Simulation summary

Crystal  System  Functional  Remark  sum of the atomic-sphere magnetic moments of the departing fragment at 96.21 fs [μB]  sum of the atomic-sphere magnetic moments of the departing fragment at 115.67 fs [μB]  sum of the atomic-sphere magnetic moments of the departing fragment at 138.61 fs [μB]  sum of the atomic-sphere magnetic moments of the departing fragment at 165.76 fs [μB]  sum of the atomic-sphere magnetic moments of the departing fragment at 195.29 fs [μB]  sum of the atomic-sphere magnetic moments of the departing fragment at 220.39 fs [μB]
HfO₂(1̄11) (monoclinic, fluorinated, 18.3 F/nm²)  recoil ejection of HfF from the surface, Hf at z_top − 2.72 Å (z_top = highest atom), HfF kicked as one unit along the outward normal with its shared ligands, bonded to the surface via 4 Hf-O, 3 Hf-F and 1 F-Hf, A = 1.31 nm², T = 0 K, 22.25 eV recoil, single trajectory, fragment = kicked atoms + ligands that went with them − any that came off  r2SCAN molecular dynamics  may be off, as the trajectory didn't conserve energy well  0.00  0.00  0.00  0.00  0.00  0.00